When BaLi2O8W2 [C2/c, #15] (wavelength: 589) is calculated with HSE06 with independent particles, the α_HSE06(589 nm) is 0 per μm, the electronic dielectric constant ε∞ (HSE06, IPA) is 3.02 and the Vd (HSE06 bands) is 42.3.

We ran HSE06 with independent particles on LuY(BO3)2 [R-3] (wavelength: 589) and found that its α_HSE06(589 nm) is 0 per μm, its electronic dielectric constant ε∞ (HSE06, IPA) is 3.01 and its Vd (HSE06 bands) is 67.6.

We ran HSE06 with independent particles on Cd2TaNbO6 [P3] (wavelength: 589) and found that its α_HSE06(589 nm) is 0 per μm, its electronic dielectric constant ε∞ (HSE06, IPA) is 4.06 and its Vd (HSE06 bands) is 10.1.